Calculated properties

With hybrid DFT (HSE06), we obtain for the (Ti_Hf–Zr_Hf) defect complex in ferroelectric orthorhombic HfO2 (charge -2, spin 1, about C1 symmetry, nucleus: Hf with 7 O at 2.06 to 2.22 Å, 3.45 Å from the atom with the most spin) (remark: hardly checked against measurements for such a metal; the electron may be partly the host's own; the isotropic part lacks core polarization) a principal component of A(¹⁷⁷Hf) with the smallest absolute value of 3.43 MHz, a ¹⁷⁷Hf principal hyperfine coupling constant (middle by magnitude) of 3.82 MHz and a ¹⁷⁷Hf HFC principal value Aii (greatest in magnitude) of 3.86 MHz.